Simulation summary

Task: estimate the PBEsol+DMFT result for neutral V_Ga (next to 6 Fe, 7 Ga and 1 Zr) in Zr-Fe-Ga compound ZrFe5Ga7 in No. 5 (26 atoms per supercell).
Answer: largest lasting moment of a d shell in the paramagnet 1.694 μB and largest instantaneous moment of a d shell 2.279 μB

Q: What does PBEsol+DMFT give for the manganese silver selenide MnAg3Se4 in No. 121?
A: The largest lasting moment of a d shell in the paramagnet is 3.137 μB and the largest instantaneous moment of a d shell is 3.447 μB.

Task: estimate the PBEsol+DMFT result for Ir3Co in Imm2.
Answer: largest lasting moment of a d shell in the paramagnet 0.815 μB and largest instantaneous moment of a d shell 1.666 μB

Task: estimate the PBEsol+DMFT result for Bi_Si in Ba2CuO7Si2 in No. 113 (1 out of 8).
Answer: largest lasting moment of a d shell in the paramagnet 0.969 μB and largest instantaneous moment of a d shell 0.990 μB